Simulation summary

| formula | space group | functional | result |
|---|---|---|---|
| Ag3SeF2 | P21/c | r²SCAN+rVV10 | net moment 0.0 μB/atom |
| Ag8PbCd3Zn12Ga8S32 | P1 | r²SCANh | calculated band gap with spin-orbit coupling 2.28 eV; density 4.57 g/cm³; energy above competing phases 21 meV/atom |